{"compound": "bare W(110) slab", "system": "reaction Ru(EtCp)2 → C14H17Ru* + H* (by C-H scission; Ru(EtCp)2 = bis(ethylcyclopentadienyl)ruthenium) at a full inhibitor layer of aniline (bound by aniline → C6H6N* + ½ H2; 2.7 per nm²), at a gas pressure of 10 Pa, in a 1.48 nm² simulation cell", "method": "transition-state theory on optB88-vdW//r²SCAN+rVV10", "remark": "not checked against measurements; assumes that the H is carried off; the inhibitors move aside, over an unknown barrier; with estimated vibrations", "log10 of the net turnover frequency in s⁻¹ at 150 °C, neglecting competing reactions": -6.8, "log10 of the net turnover frequency in s⁻¹ at 250 °C, neglecting competing reactions": -5.8, "log10 of the net turnover frequency in s⁻¹ at 350 °C, neglecting competing reactions": -5.2}
{"compound": "clean TiN (100) facet", "system": "reaction [C6H6N]* + ZrCp(NMe2)3 → NMe2* + [C6H6N]Zr(C5H5)(NMe2)2* (ZrCp(NMe2)3 = (cyclopentadienyl)tris(dimethylamido)zirconium) at a full inhibitor layer of aniline (bound by aniline → C6H6N* + ½ H2; 4.5 per nm²), less one molecule per cell,, at a gas pressure of 10 Pa, in a 1.78 nm² simulation cell", "method": "transition-state theory on r²SCAN+rVV10", "remark": "not checked against measurements; a product has no bond to the surface, and might desorb; other bonds change too; with estimated vibrations", "log10 of the net turnover frequency in s⁻¹ at 150 °C, neglecting competing reactions": -23.1, "log10 of the net turnover frequency in s⁻¹ at 250 °C, neglecting competing reactions": -20.0, "log10 of the net turnover frequency in s⁻¹ at 350 °C, neglecting competing reactions": -17.9}
{"compound": "amorphous HfO2 with 6.7 OH per nm²", "system": "reaction C4H7O2* + H2O → nPrCOOH + OH* at a full inhibitor layer of butanoic acid (bound by nPrCOOH + OH* → C4H7O2* + H2O; 5.0 per nm²), 1.19 nm² cell, gas at 10 Pa", "method": "transition-state theory on HSE06-D3(BJ)//r²SCAN+rVV10", "remark": "r2SCAN+rVV10 missed its lab check on layers' densities and losses; an upper limit; one patch of a glass that a learned potential made; the adsorbed product is no minimum; the loss may only thin the layer; the products lie above the transition state; the saddle covers only an earlier part of the step; the saddle may be that of another motion; the top comes before the co-reactant splits; with estimated vibrations", "log10 of the net turnover frequency in s⁻¹ at 150 °C, neglecting competing reactions": -8.1, "log10 of the net turnover frequency in s⁻¹ at 250 °C, neglecting competing reactions": -5.2, "log10 of the net turnover frequency in s⁻¹ at 350 °C, neglecting competing reactions": -3.3, "log10 of the net turnover frequency in s⁻¹ at 450 °C, neglecting competing reactions": -1.9}
{"compound": "methylated amorphous SiO2 (a model of SiOCH), with 2.8 Si-CH3 and 1.4 OH per nm², carrying the product of O-H* + CoCp2 → O-Co(C5H5)* + CpH", "system": "reaction Co(C5H5)* + H2 → CoH(C5H5)* + H* (with that H on an atom that held the fragment), 1.45 nm² cell, gas at 10 Pa", "method": "transition-state theory on optB88-vdW//r²SCAN+rVV10", "remark": "not checked against measurements; a spin crossing wasn't calculated; one patch of a glass that a learned potential made; the precursor's own reaction is doubtful; the product can fall back, so it assumes a further step that takes 1 s; the slab may have a lower form; with estimated vibrations", "log10 of the net turnover frequency in s⁻¹ at 150 °C, neglecting competing reactions": -12.3, "log10 of the net turnover frequency in s⁻¹ at 250 °C, neglecting competing reactions": -12.2, "log10 of the net turnover frequency in s⁻¹ at 350 °C, neglecting competing reactions": -12.1, "log10 of the net turnover frequency in s⁻¹ at 450 °C, neglecting competing reactions": -12.1}